DFT results

Task: estimate the DFT-r2SCAN result for Na6Th7GeF30 [R-3].
Answer: volume 13.8 A^3/atom

Q: What does r²SCAN+rVV10 give for hexagonal CsNaC14Bi6 [P6, no. 168]?
A: The volume is 20.0 A^3/atom.

Task: estimate the DFT-r2SCAN result for tetragonal Y2Mg7Sn [P4/mmm, no. 123].
Answer: mass density 3.16 g cm⁻³, ΔE vs. competing phases 103 meV/atom, E_coh per atom 2.49 eV per atom and DOS(EF) 0.59 per eV per atom

Q: What does DFT-HSE06 give for WMoTe4 [Cm]?
A: The calculated Eg (direct) is 1.37 eV and the calculated band gap including spin-orbit coupling is 1.00 eV.

Q: What does DFT-HSE06 give for hexagonal La5Si3O13 [P6_3/m, no. 176]?
A: The calculated Eg (direct) is 0.84 eV.

Task: estimate the DFT-r2SCAN result for Mg2FeIr5B2 [P4/mbm].
Answer: G 122 GPa and Young's modulus 313 GPa

Task: estimate the r²SCAN+rVV10 result for the (11-1) surface of Rb2VSe3 [C2/m].
Answer: ionisation energy 3.75 eV

Q: What does r²SCAN+U give for a neutral Mn vacancy defect in monoclinic Mg35Mn4GeO40 [Cm, no. 8] (μ_Mn at the Mn-rich limit)?
A: The formation enthalpy is -0.47 eV.